low quartz (SiO2), N incorporated on the O sublattice (N_O), charge -1
functional: DFT-r2SCAN
Bader charge on a single Si atom at 3.5 Å from the defect centre: 3.23 e

dimerized Si(100) (2×1) with a monolayer of F, one on each dimer atom, surface Si atom (bonded to 3 Si, and to Cl of the adsorbate; 1.5 Å below the adsorbate-free surface's top heavy atom) beside reacted HfCl4 (split into Cl3FHf (with F from the slab, on F) and Cl (on Si)), coverage 0.85 per nm²
functional: r2SCAN on r2SCAN+rVV10 geometries
remark: other products may be lower
net Bader charge of the silicon atom in the ground state: 0.72 e
atoms-in-molecules (AIM) charge on Si with the core vacancy present and its charge counted: -0.50 e

NH2/NH-terminated β-Si3N4(0001) with 6.0 NH2 nm⁻² and 6.0 NH nm⁻², Si atom (in C2H7NSi; bonded to H and N, and to 2 N of the surface) of the adsorbed product of the step N-H* + N-SiH(NMe2)2* → (N)2SiH(NMe2)* + HNMe2 (earlier: SiH(NMe2)3 binds at N-H and loses NMe2 as HNMe2), coverage 0.67 per nm²
functional: r2SCAN on r2SCAN+rVV10 geometries
remark: the product may have lower forms
net Bader charge of the silicon atom in the ground state: 2.97 e
atoms-in-molecules (AIM) charge on Si with the core vacancy present and its charge counted: 2.70 e
number of electrons gained by the adsorbate on core-hole formation from Bader analysis, which overestimates the charge transfer: 0.61

pristine CoSi2(111) terminated by a complete Si–Co–Si triple layer, surface Si atom (bonded to 3 Co and 3 Si, and to C of the adsorbate; 0.6 Å above the adsorbate-free surface's top heavy atom) beside intact adsorbed acetone, coverage 0.91 per nm²
functional: r2SCAN on r2SCAN+rVV10 geometries
remark: a bond of the surface opens
net Bader charge of the silicon atom in the ground state: 0.83 e
atoms-in-molecules (AIM) charge on Si with the core vacancy present and its charge counted: -0.41 e